Crystal & Symmetry & System & Functional & Remark & Result \\
\hline
trigonal YSc₂N₃ & P3̄m1, trigonal & point defect Hf_Sc, site fraction 1/8 & DFT-LDA & - & density of states within about 0.4 eV of the Fermi level 0.083 states/eV per atom \\
Na4CaCS & P-6m2 & As substituting for S, 1 in 4 & LAK & - & density of states within about 0.4 eV of the Fermi level 0.223 states/eV per atom \\
HfMo₂S₆ & - & atomically thin sheet & r2SCAN meta-GGA & - & density of states within about 0.4 eV of the Fermi level 0.512 states/eV per atom; highest zone-centre vibration of the computed cell 383.0 cm⁻¹ \\
trigonal ordered W₀.₅Mo₀.₅SiC₂ & P3m1, trigonal & - & DFT (PBEsol) & - & density of states within about 0.4 eV of the Fermi level 0.383 states/eV per atom \\
Zr2CS MAX phase & P63/mmc & neutral C vacancy, 32-atom cell & DFT (PBE) & - & density of states within about 0.4 eV of the Fermi level 0.343 states/eV per atom \\
μ-Fe₇Mo₆ & - & - & DFT (PBE) & - & density of states within about 0.4 eV of the Fermi level 1.120 states/eV per atom; spin polarisation near the Fermi level -5.44 %; largest spin moment on one atom 0.984 μB \\
hP12-tungsten diboride & P6₃/mmc, hexagonal & point defect V_B⁰ (site 1 of 3), 48-atom simulation cell & revTPSS & - & density of states within about 0.4 eV of the Fermi level 0.299 states/eV per atom \\
trigonal TaW₃S₆Te₂ & P3m1, trigonal & - & DFT-LDA & doubtful & density of states within about 0.4 eV of the Fermi level 0.259 states/eV per atom \\
Pd & Fm-3m & neutral H interstitial, 27-atom cell & TPSS & doubtful & density of states within about 0.4 eV of the Fermi level 1.464 states/eV per atom \\
trigonal Ga₃PAsSb & P3m1, trigonal & point defect Be_Ga (next to 1 As and 3 Sb), site fraction 1/12 & DFT-LDA & - & density of states within about 0.4 eV of the Fermi level 0.089 states/eV per atom \\
hexagonal PtPdGe & P6̄2m, hexagonal & - & DFT (PBE) & - & density of states within about 0.4 eV of the Fermi level 0.210 states/eV per atom \\
hexagonal tungsten mononitride & P6₃/mmc, hexagonal & point defect V_W⁰ (site 2 of 2), 32-atom simulation cell & vdW-DF & - & density of states within about 0.4 eV of the Fermi level 0.318 states/eV per atom \\
trigonal SbBN₂ & P3m1, trigonal & point defect Se_N (site 2 of 4), Se doping level: 6.25% & DFT-LDA & - & density of states within about 0.4 eV of the Fermi level 0.196 states/eV per atom \\
cubic Pt₇Au & Fm3̄m, cubic & point defect Pd_Pt (next to 2 Au and 10 Pt), Pd doping level: 3.57% & DFT (PBEsol) & - & density of states within about 0.4 eV of the Fermi level 1.272 states/eV per atom \\
LiYGa4 & P-6m2 & Hf substituting for Y, 16.7% Hf & rev-vdW-DF2 & doubtful & density of states within about 0.4 eV of the Fermi level 0.182 states/eV per atom \\
MgAg2 & Fd-3m & - & WC & - & density of states within about 0.4 eV of the Fermi level 0.387 states/eV per atom \\
orthorhombic MnCoP & Pnma, orthorhombic & - & WC & - & density of states within about 0.4 eV of the Fermi level 0.480 states/eV per atom; spin polarisation near the Fermi level -22.23 %; largest spin moment on one atom 2.719 μB \\
hexagonal LiRhB₂ & P6̄m2, hexagonal & point defect C_B, site fraction 1/12 & DFT (PBEsol) & doubtful: the average over energy may be far from the value at the Fermi level itself, and can even change the other way & density of states within about 0.4 eV of the Fermi level 0.365 states/eV per atom \\
monoclinic ordered Sn₀.₂₅Si₀.₇₅ & Cm, monoclinic & point defect Al_Sn (site 1 of 3), Al doping level: 16.7% & DFT (PBEsol) & - & density of states within about 0.4 eV of the Fermi level 0.128 states/eV per atom \\
rhombohedral CdBe₄Au₃ & R3, rhombohedral & - & DFT (PBE) & - & density of states within about 0.4 eV of the Fermi level 0.209 states/eV per atom \\
Ta3W5 & Pmmm & - & optB88-vdW & - & density of states within about 0.4 eV of the Fermi level 0.564 states/eV per atom \\
Ta3W3C5 & Cm & - & DFT (PBE) & - & density of states within about 0.4 eV of the Fermi level 0.386 states/eV per atom \\
Re2C & P63/mmc & Ag substituting for Re, 25% Ag & r2SCAN meta-GGA & - & density of states within about 0.4 eV of the Fermi level 0.505 states/eV per atom \\
Nb2W3 & I4/mmm & neutral W-on-Nb antisite, 25-atom cell & rev-vdW-DF2 & - & density of states within about 0.4 eV of the Fermi level 0.517 states/eV per atom \\
monoclinic ordered LaAu₃Sn₀.₅Si₀.₅Al & C2/m, monoclinic & - & DFT-LDA & - & density of states within about 0.4 eV of the Fermi level 0.395 states/eV per atom \\
orthorhombic Zr₄Sc₂GaTe₂ & Amm2, orthorhombic & - & DFT (PBEsol) & - & density of states within about 0.4 eV of the Fermi level 0.510 states/eV per atom; energy of mixing from Sc6GaTe2 and Zr6GaTe2 in the P-62m structure -23.11 meV/atom \\
trigonal Nb₆CN₂ & P3̄m1, trigonal & point defect V_C⁰, 36-atom simulation cell & r2SCAN meta-GGA & - & density of states within about 0.4 eV of the Fermi level 0.491 states/eV per atom \\
Cu3Co3S4Se2 & P3m1 & Cl substituting for Se (3-fold site), 25% Cl & rVV10 & doubtful & density of states within about 0.4 eV of the Fermi level 0.752 states/eV per atom; spin polarisation near the Fermi level -8.04 %; net spin moment of the cell 3.493 μB; largest spin moment on one atom 1.510 μB \\
3R-calcium disilicide & R3̄m, rhombohedral & point defect Ge_Si, biaxial ε_∥ = -1.2% on (0001), doping level 1/32 & DFT (PBE) & doubtful & density of states within about 0.4 eV of the Fermi level 0.211 states/eV per atom \\
In2Bi & P-6m2 & - & DFT (PBEsol) & - & density of states within about 0.4 eV of the Fermi level 0.481 states/eV per atom \\
rhombohedral Zr₄C₃N & R3̄m, rhombohedral & point defect B_C (site 1 of 2), B doping level: 16.7% & DFT (PBE) & - & density of states within about 0.4 eV of the Fermi level 0.208 states/eV per atom \\
cubic ZnNi₂O₄ & Fd3̄m, cubic & - & DFT-LDA & - & density of states within about 0.4 eV of the Fermi level 0.618 states/eV per atom; spin polarisation near the Fermi level 59.43 %; largest spin moment on one atom 0.655 μB \\